MnHfSb2 (10-10) (P-3m1), 13.7 Å film | HSE12 (remark: doubtful) | WF: 4.89 eV
nickel germanide (10-10) (P6/mmm), 14.3 Å film | WC | WF: 4.45 eV
WIr2In (P4/mmm), (110) surface, 8.1 Å film | DFT (LDA) | WF: 4.64 eV
Hf5Te4 (I4/m), (101) surface, 7.0 Å film | hybrid DFT (HSE06) | WF: 3.84 eV
YRhSb (110) (F-43m), 9.1 Å film | AM05 | WF: 3.09 eV
YCu2Zn (100) (Pnma), 6.8 Å film | DFT (r2SCAN) | WF: 4.23 eV
MgAu7Al2 (I4/mmm), (110) surface, 6.4 Å film | DFT-PBEsol | WF: 4.74 eV
Au4Cu4Ge (I4/mmm), (001) surface, 7.5 Å film | HISS (remark: doubtful) | WF: 4.87 eV
L12 UIr3 (111), 11.6 Å film | r2SCAN+SOC | WF: 4.23 eV
Sr3RhIn3Sn2 (P-62m), (10-10) surface, 6.7 Å film | HISS | WF: 3.56 eV
Sr5AgO6 (010) (C2/m), 5.3 Å film | hybrid DFT (HSE06) | WF: 2.04 eV
U2RhC2 (001) (I4/mmm), 12.3 Å film | DFT (r2SCAN) (remark: doubtful) | WF: 3.34 eV
Zr2AgAl2 (100) (P4/mbm), 9.9 Å film | DFT (r2SCAN) | WF: 3.79 eV
Sc2Al3Ge2 (C2/m), (100) surface, 9.6 Å film | hybrid DFT (HSE06) | WF: 3.96 eV
Co4Ni8Cu (100) (C2/m), 11.6 Å film | DFT-PBEsol | WF: 4.60 eV
Ta5Mo2 (001) (C2/m), 21.5 Å film | DFT-PBEsol | WF: 3.83 eV